Calculated properties

formula & symmetry & case & theory & remark & result & lab value \\
\hline
Ag2CuSnSe4 & I-4 & - & GGA-PBEsol & - & D(E) averaged from about 0.4 eV below to about 0.4 eV above E$_{F}$ 0.503 states/eV per atom & - \\
SnGe$_{2}$Se$_{2}$Te (110) & Cmc2$_{1}$, no. 36 & 11.4 Å thick & r2SCAN meta-GGA & - & calculated E$_{g}$ 0.98 eV & - \\
rock-salt CeN (110) & - & 5.3 Å thick & optPBE-vdW & - & WF 2.69 eV & - \\
Al$_{3}$Mn$_{4}$Ta (110) & P4/mmm, no. 123 & 6.3 Å thick & HSE06 hybrid DFT & doubtful & D(E) averaged from about 0.2 eV below to about 0.2 eV above E$_{F}$ 0.456 states/eV per atom; spin polarisation of the electronic states near the Fermi level -17.40 % & - \\
AlYCO & R$\bar{3}$m, no. 166 & substitutional As on the C site, substituted fraction x = 1/8 & HSE06 hybrid DFT & - & calculated widest gap in the density of states around E$_{F}$ 0.901 eV; calculated occupied-unoccupied gap 0.000 eV & - \\
TaZr$_{2}$Se$_{6}$ & - & neutral Zr vacancy defect in a sheet, 36 atoms per supercell & GGA-PBEsol & - & D(E) averaged from about 0.4 eV below to about 0.4 eV above E$_{F}$ 0.212 states/eV per atom & - \\
15R-ZnS & R3m, no. 160 & substitutional C on the S site (site 4 of 5), doped with 5% carbon & HSE06 hybrid DFT & - & calculated widest gap in the density of states around E$_{F}$ 2.949 eV; calculated occupied-unoccupied gap 0.000 eV & undoped ZnS (phase not stated): band gap 3.67 eV \\
Sr$_{2}$RaF$_{6}$ & I4/mmm, no. 139 & - & r2SCAN+rVV10 & - & calculated E$_{g}$ 6.50 eV & - \\
Au2CuIn2Sn & P-4m2 & Pb substituting for In (4-fold site), 1 in 8 & r2SCAN meta-GGA & - & lattice parameter a 4.546 angstrom; cell length c 6.489 angstrom; mean dopant–neighbour distance over the 4 closest atoms 2.809 angstrom; relative variation of the volume per atom 1.448 % & - \\
PdPt$_{5}$Te$_{9}$S$_{3}$ & Cm, no. 8 & - & r2SCAN+D3(BJ) & - & heat of formation -0.38 eV per atom & - \\
Sn$_{4}$Zn$_{3}$AgCa$_{2}$ & C222, no. 21 & substitutional Bi on the Sn site (site 3 of 3), substituted fraction x = 1/12 & optPBE-vdW & doubtful: it includes the strain energy of another functional's geometry & substitution energy 0.24 eV & - \\
YbCsS$_{2}$ & P6$_{3}$/mmc, no. 194 & substitutional Cl on the S site, substituted fraction x = 1/16 & r2SCAN meta-GGA & - & lattice parameter a 4.070 angstrom; cell length c 15.98 angstrom; mean dopant–neighbour distance over the 3 closest atoms 2.883 angstrom; relative variation of the volume per atom 0.572 % & - \\
Au$_{4}$PdY & R3m, no. 160 & substitutional Zn on the Au site (6-fold site), substituted fraction x = 1/16 & DFT-LDA & - & D(E) averaged from about 0.4 eV below to about 0.4 eV above E$_{F}$ 0.417 states/eV per atom & - \\
BiInSe$_{2}$ & R3m, no. 160 & neutral Bi interstitial, supercell size: 28 atoms, reference: pure elements & GGA-PBEsol & - & formation energy E$_{f}$ 1.20 eV & - \\
Sb$_{2}$TeSe$_{4}$ & C2/m, no. 12 & - & r2SCAN+D3(BJ) & - & G$_{H}$ 8.95 GPa; E$_{VRH}$ 21.63 GPa; ω$_{max}$(Γ) of the simulation cell 239.5 1/cm; Poisson's ratio (Voigt–Reuss–Hill average) 0.209 & - \\
AlGaB$_{2}$P$_{4}$ (010) & Cm, no. 8 & 5.2 Å thick & HSE06 hybrid DFT & - & EA 5.42 eV & - \\